Simulation summary

* Gd-doped wurtzite Al$_{0.83}$Sc$_{0.17}$N with Gd on 2.08% of cation sites, fully relaxed, one Al$_{39}$Sc$_{8}$GdN$_{48}$ SQS, uniform switching through the layered hexagonal (P6_3/mmc) structure: GGA-PBEsol (remark: the same calculation in r2SCAN+rVV10 missed its lab check; real films switch at far lower fields) intrinsic coercive field from the path's steepest slope (forward) 17.2 MV/cm, intrinsic coercive field from the path's steepest slope (backward) 17.5 MV/cm